formula; symmetry; case; theory; remark; result
RuAl; Pm-3m, No. 221; pulled along [111] under a steady isostatic pressure of 4 GPa, otherwise free to deform, stress and strain zeroed after pressurization; r2SCAN; "run without spin, though a magnetic state lies lower at the highest stress; past the first instability in r2SCAN"; "transverse strain perpendicular to the loading direction and to [1-10] at 15% tensile strain -3.7 %; transverse strain perpendicular to the loading direction and to [1-10] at 17.5% tensile strain -4.3 %; transverse strain perpendicular to the loading direction and to [1-10] at 20% tensile strain -5.0 %; transverse strain perpendicular to the loading direction and to [1-10] at 22.5% tensile strain -5.6 %; transverse strain perpendicular to the loading direction and to [1-10] at 25% tensile strain -6.2 %; transverse strain perpendicular to the loading direction and to [1-10] at 27.5% tensile strain -6.7 %"
Al3Sc; Pm-3m, No. 221; L1_2 phase, under uniaxial tensile stress along [110]; r2SCAN; -; "transverse strain perpendicular to the loading direction and to [001] at 15% tensile strain -2.0 %; transverse strain perpendicular to the loading direction and to [001] at 17.5% tensile strain -2.2 %; transverse strain perpendicular to the loading direction and to [001] at 20% tensile strain -2.4 %; transverse strain perpendicular to the loading direction and to [001] at 22.5% tensile strain -1.2 %"
SiC; P6_3mc, No. 186; 4H, compression ∥ [0001], uniaxial stress condition; r2SCAN; -; "lateral strain ε_lat normal to the plane containing the load axis and [2-1-10] at 12% longitudinal compressive strain 1.7 %; lateral strain ε_lat normal to the plane containing the load axis and [2-1-10] at 14% longitudinal compressive strain 2.2 %; lateral strain ε_lat normal to the plane containing the load axis and [2-1-10] at 16% longitudinal compressive strain 2.7 %; lateral strain ε_lat normal to the plane containing the load axis and [2-1-10] at 18% longitudinal compressive strain 3.4 %; lateral strain ε_lat normal to the plane containing the load axis and [2-1-10] at 20% longitudinal compressive strain 4.2 %; lateral strain ε_lat normal to the plane containing the load axis and [2-1-10] at 21% longitudinal compressive strain 4.6 %"
Cu; Fm-3m; under a constant hydrostatic pressure of 8 GPa, in tension along [111], other stresses relaxed, stress and strain counted from the hydrostatic state; r2SCAN; past the first instability in r2SCAN; "transverse strain along [1-10] at 12.5% tensile strain -2.3 %; transverse strain along [1-10] at 15% tensile strain -2.6 %; transverse strain along [1-10] at 17.5% tensile strain -2.8 %; transverse strain along [1-10] at 20% tensile strain -3.0 %; transverse strain along [1-10] at 22.5% tensile strain -3.2 %; transverse strain along [1-10] at 25% tensile strain -3.4 %"
LiNbO3; R3c, No. 161; LiNbO3-type, uniaxial tension along [10-11], other stress components relaxed; r2SCAN; "the structure may change to another form before the highest stress; past the first instability in r2SCAN"; "transverse strain perpendicular to the loading direction and to [-12-10] at 10% tensile strain -1.8 %; transverse strain perpendicular to the loading direction and to [-12-10] at 11.2% tensile strain -1.7 %; transverse strain perpendicular to the loading direction and to [-12-10] at 12.5% tensile strain -1.5 %; transverse strain perpendicular to the loading direction and to [-12-10] at 15% tensile strain -1.6 %; transverse strain perpendicular to the loading direction and to [-12-10] at 17.5% tensile strain -1.7 %; transverse strain perpendicular to the loading direction and to [-12-10] at 20% tensile strain -2.1 %"
Ta; Im-3m, No. 229; relaxed [111] tensile loading at a fixed hydrostatic pressure of −2 GPa, stress and strain measured from equilibrium at that pressure; r2SCAN; the structure may change to another form before the highest stress; "transverse strain perpendicular to the loading direction and to [1-10] at 9.4% tensile strain -3.1 %; transverse strain perpendicular to the loading direction and to [1-10] at 10% tensile strain -3.4 %; transverse strain perpendicular to the loading direction and to [1-10] at 12.5% tensile strain -4.1 %; transverse strain perpendicular to the loading direction and to [1-10] at 15% tensile strain -4.7 %; transverse strain perpendicular to the loading direction and to [1-10] at 17.5% tensile strain -5.2 %"
GaP; F-43m; in tension along [110], other stresses relaxed; r2SCAN; -; "transverse strain perpendicular to the loading direction and to [001] at 30% tensile strain 0.5 %; transverse strain perpendicular to the loading direction and to [001] at 32.5% tensile strain 0.3 %"
InP; F-43m, No. 216; relaxed [100] tensile loading at a fixed hydrostatic pressure of −2 GPa, stress and strain measured from equilibrium at that pressure; r2SCAN; -; "transverse strain perpendicular to the loading direction and to [010] at 1% tensile strain -0.3 %; transverse strain perpendicular to the loading direction and to [010] at 2.5% tensile strain -0.8 %; transverse strain perpendicular to the loading direction and to [010] at 5% tensile strain -1.5 %; transverse strain perpendicular to the loading direction and to [010] at 7.5% tensile strain -2.2 %; transverse strain perpendicular to the loading direction and to [010] at 10% tensile strain -2.8 %; transverse strain perpendicular to the loading direction and to [010] at 12.5% tensile strain -3.3 %"
Ir; Fm-3m, No. 225; relaxed [100] tensile loading at a fixed hydrostatic pressure of −2 GPa, stress and strain measured from equilibrium at that pressure; r2SCAN; -; "transverse strain perpendicular to the loading direction and to [010] at 1% tensile strain -0.3 %; transverse strain perpendicular to the loading direction and to [010] at 2.5% tensile strain -0.6 %; transverse strain perpendicular to the loading direction and to [010] at 5% tensile strain -1.2 %; transverse strain perpendicular to the loading direction and to [010] at 7.5% tensile strain -1.8 %; transverse strain perpendicular to the loading direction and to [010] at 10% tensile strain -2.3 %"
GaAs; F-43m, No. 216; ordered alloy with P substituting for 1 of 8 As atoms, cell formula Ga8As7P, SG F-43m, charge 0, tensile axis [111], other σ_ij = 0; r2SCAN; -; "transverse strain along [1-10] at 1% tensile strain -0.2 %; transverse strain along [1-10] at 2.5% tensile strain -0.4 %; transverse strain along [1-10] at 5% tensile strain -0.7 %; transverse strain along [1-10] at 7.5% tensile strain -1.0 %; transverse strain along [1-10] at 10% tensile strain -1.2 %; transverse strain along [1-10] at 12.5% tensile strain -1.3 %"
Si; Fd-3m, No. 227; ordered alloy with Zn substituting for 1 of 16 Si atoms, cell formula Si15Zn, SG F-43m, charge 0, tensile axis [111], other σ_ij = 0; r2SCAN; -; "transverse strain perpendicular to the loading direction and to [1-10] at 1% tensile strain -0.2 %; transverse strain perpendicular to the loading direction and to [1-10] at 2.5% tensile strain -0.7 %; transverse strain perpendicular to the loading direction and to [1-10] at 5% tensile strain -1.3 %; transverse strain perpendicular to the loading direction and to [1-10] at 7.5% tensile strain -1.8 %; transverse strain perpendicular to the loading direction and to [1-10] at 10% tensile strain -2.2 %; transverse strain perpendicular to the loading direction and to [1-10] at 12.5% tensile strain -2.4 %"
NbN; Fm-3m, No. 225; under [111] uniaxial tensile stress; r2SCAN; in r2SCAN the structure is unstable, or nearly so, even before it's strained; transverse strain along [1-10] at 60% tensile strain -9.4 %